Calculated properties

DD-r²SCANH with spin-orbit coupling run on NaMg3InTe5 (P3m1) finished: calculated bandgap energy = 1.7 eV
r2SCAN run on Gd4AuO4N (P-3m1) finished: theoretical density = 8.93 g/cc, energy relative to competing phases = 135 meV per atom, cohesive energy per atom = 6.36 eV per atom
r²SCANh run on BaPa2O6 (Pnma) finished: total magnetic moment per atom = 0.0 μB/atom
r2SCAN run on CeFe2P2 (I4/mmm) finished: total magnetic moment per atom = 0.1 μB/atom